Calculated properties

Calculations on trigonal B₂NP [P3m1] with HSE06 hybrid DFT yield a calculated band gap of 1.0 eV. Calculations on hexagonal WMoSe₄ [P6̄m2] (-2.25% strain along the [0001] axis, no transverse cell relaxation) with PBE+D3(BJ) yield a static permittivity of 15. With GGA-PBE, we obtain for Co3In6Al3Ge [P63/mmc] a largest spin moment on one atom of 0.000 μB. With MACE-MPA-0 (machine-learned potential), we obtain for IrCo2NiSi8 [C2/m] a volume of 14 Å³ per atom.